Calculated properties

## YAu6Zn6 (space group P6/mmm, no. 191)
DFT (r2SCAN) results
number of 4d electrons per yttrium atom in filled states: 2.5
mean energy of the filled yttrium 4d states measured from the Fermi level: -3.15 eV
number of 5d electrons per gold atom in filled states: 9.7
mean energy of the filled gold 5d states measured from the Fermi level: -4.87 eV
number of 3d electrons per zinc atom in filled states: 10
mean energy of the filled zinc 3d states measured from the Fermi level: -7.78 eV

## TaMnRuGe (space group F-43m, no. 216)
DFT (r2SCAN) results
number of 5d electrons per tantalum atom in filled states: 3.9
mean energy of the filled tantalum 5d states measured from the valence band edge: -3.67 eV
number of 3d electrons per manganese atom in filled states: 6.1
mean energy of the filled manganese 3d states measured from the valence band edge: -1.73 eV
number of 4d electrons per ruthenium atom in filled states: 7.4
mean energy of the filled ruthenium 4d states measured from the valence band edge: -3.57 eV

## IrInGe (space group Pnma)
DFT (r2SCAN) results
number of 5d electrons per iridium atom in filled states: 8.1
mean energy of the filled iridium 5d states measured from the Fermi level: -3.27 eV
number of 5s electrons per indium atom in filled states: 1.1
mean energy of the filled indium 5s states measured from the Fermi level: -6.09 eV
number of 5p electrons per indium atom in filled states: 1.9
mean energy of the filled indium 5p states measured from the Fermi level: -4.54 eV

## Ir2InB2 (space group Fddd, no. 70)
DFT (r2SCAN) results
number of 5d electrons per iridium atom in filled states: 7.9
mean energy of the filled iridium 5d states measured from the Fermi level: -4.29 eV
number of 5s electrons per indium atom in filled states: 1.0
mean energy of the filled indium 5s states measured from the Fermi level: -6.58 eV
number of 5p electrons per indium atom in filled states: 1.7
mean energy of the filled indium 5p states measured from the Fermi level: -4.83 eV